Computed values

compound & space group & theory & remark & formation energy referenced to the Imm2 phases of PbBiFeTiO₆ and PbBiFeZrO₆ [meV per atom] \\
\hline
ordered PbBiFeZr₀.₅Ti₀.₅O₆ & No. 5 & MACE-MPA-0 (machine-learned potential) & not the ground state; doubtful: the cell and its end members may not have kept one structure & -0.500 \\